Calculated properties

RbAu3Ga2 [Pnma] (r2SCAN structure, axes b < c < a) was studied in HSE06 + Boltzmann transport with a constant mean free path (remark: the same calculation in r2SCAN missed its lab check; so anisotropic that a polycrystal's value can lie far from the mean), where its apparent carrier density from the size of the mean Hall coefficient at 295 K equals 1.37 ×10²² cm⁻³ and its Hall mobility at 295 K per nm of mean free path equals 1.49 cm²/(V s).

LaNi2Si [R-3m] (r2SCAN structure) was studied in HSE06 + Boltzmann transport with a constant mean free path (remark: the same calculation in r2SCAN missed its lab check; so anisotropic that a polycrystal's value can lie far from the mean), where its apparent carrier density from the size of the mean Hall coefficient at 295 K equals 2.66 ×10²² cm⁻³ and its Hall mobility at 295 K per nm of mean free path equals 1.99 cm²/(V s).